Within r2SCAN, Si-site Ni at the 90° C-core Shockley partial in carborundum (F$\bar{4}$3m, no. 216) (Burgers vector 1/6⟨112⟩, line along ⟨110⟩, glide plane (111), core structure: glide set, with the double-period reconstruction, one defect per 12.3 Å of line) (remark: not checked against measurements) is found to have a transition level above the bulk valence band (0/-1, at the core) of 1.01 eV, a transition level above the bulk valence band (+2/+1, in the bulk) of 0.03 eV, a transition level above the bulk valence band (+1/0, in the bulk) of 0.41 eV and a transition level above the bulk valence band (0/-1, in the bulk) of 0.86 eV.